Computed values

| Formula | Symmetry | Case | Method | Result |
|---|---|---|---|---|
| GaAl3PSb3 | R3m | - | r²SCAN+rVV10 | DOS near EF (about ±0.2 eV) 0.029 states/eV per atom |
| Cd8O2Se5S | P1 | - | BEEF-vdW | volume per atom 26.2 Å³ per atom |
| Y3Sb | P1 | neutral H interstitial, 32-atom cell | DFT-LDA | DOS near EF (about ±0.4 eV) 1.299 states/eV per atom |
| Ti3TaNb | C2/m | (110) surface, 12.8 Å film | r²SCAN+D3(BJ)-ATM | DOS near EF (about ±0.2 eV) 1.452 states/eV per atom |